Within r²SCAN, monoclinic La5Ag4 (C2/m) is found to have an energy of formation of -0.20 eV/atom.